Computed values

According to r2SCAN meta-GGA, Sc3NiAl3Ge2 (P-62m) has an E_f of -0.79 eV/atom.
At the r2SCAN shifted to the HSE06 gap level, Cu3RhO6 (copper rhodium oxide) (R3) shows a theoretical excess of the optical onset over the energy gap of 0.17 eV, a photon energy hν at the 10 per micron onset of direct absorption of 1.31 eV, a 589 nm absorption coefficient due to k-conserving transitions of 82 per μm and a η_max of an ideal 0.5 μm thick solar cell (direct transitions only) of 27.0 %.